Calculated properties

Formula  Symmetry  Case  Functional  Remark  Work function [eV]
BaMgAg  -  (001) film, about 9 Å thick (on the ordered crystal's own axes), with Sr for the outermost Ba  r2SCAN  -  2.52
Al3AgNi2  P3m1  (11-20) slab, 5.6 Å thick film  r2SCAN  -  4.32
In3PdSc4  P4/mmm  (110) slab, 9.3 Å thick film  PBEsol  -  3.82
SnAg5Mg4  P4/mmm  (110) slab, 7.2 Å thick film  MVS  -  4.07
IrGe2  Fm-3m  (110) slab, 4.2 Å thick film  PBEsol  doubtful  4.70
Co4IrRu  Amm2  (010) slab, 7.8 Å thick film  r2SCAN  -  4.44
Ta2Zr3C5  -  (100) thin film, ~14 Å thick ({211} of the parent cubic lattice), outermost Ta replaced by Cr  r2SCAN  -  5.09
Rh5Cr2  -  (001) thin film, thickness ≈ 10 Å, indexed as {11-23} in the underlying hexagonal cell, Ni substituted for the outermost Rh  N12  -  4.08